amorphous Fe55P24Co21
functional: r2SCAN
remark: a learned potential made the glass
harmonic vibrational heat capacity per unit mass at 500 K: 0.473 kJ/(kg K)
harmonic vibrational heat capacity per unit mass at 600 K: 0.479 kJ/(kg K)

58.4ZnO–24.2In<sub>2</sub>O<sub>3</sub>–17.4SnO<sub>2</sub> glass (mol%)
functional: r2SCAN
remark: a learned potential made the glass
ε<sub>s</sub>: 14.242

glassy ZrSiON (23.9 at.% Zr, 11.8 at.% Si, 50.2 at.% O and 14.1 at.% N)
functional: r2SCAN+rVV10
remark: a learned potential made the glass; this method failed its lab check; its conductivities tend to be low
AF thermal conductivity at 600 K: 1.07 W/m·K

amorphous As29Se71
functional: r2SCAN+rVV10
remark: a learned potential made the glass
harmonic vibrational heat capacity per unit mass at 100 K: 0.227 kJ/(kg K)
harmonic vibrational heat capacity per unit mass at 150 K: 0.268 kJ/(kg K)
harmonic vibrational heat capacity per unit mass at 200 K: 0.288 kJ/(kg K)
harmonic vibrational heat capacity per unit mass at 250 K: 0.299 kJ/(kg K)
harmonic vibrational heat capacity per unit mass at 300 K: 0.305 kJ/(kg K)
harmonic vibrational heat capacity per unit mass at 400 K: 0.312 kJ/(kg K)

Ge<sub>22</sub>Sb<sub>15</sub>Te<sub>63</sub> glass
functional: HSE06
remark: a learned potential made the glass
calculated band gap E<sub>g</sub> excluding band-tail states: 1.252 eV

Ti<sub>33.33</sub>O<sub>66.67</sub> glass, point defect C<sub>Ti</sub>, avg. over sites
functional: HSE06
remark: this method missed its lab check; a learned potential made the glass; only 2 of 6 sites gave a value
unrelaxed charge transition level from E<sub>VBM</sub>, +1 → 0 in the +1 geometry: 2.44 eV
vertical charge transition level below the CBM, charge +1 to 0: 1.78 eV

37.9B<sub>2</sub>O<sub>3</sub>–62.1SiO<sub>2</sub> glass (mol%)
functional: r2SCAN
remark: a learned potential made the glass
ε<sub>s</sub>: 3.580

amorphous Ge26As18Si10S46
functional: r2SCAN+D3
remark: a learned potential made the glass
formation energy: -0.253 eV/atom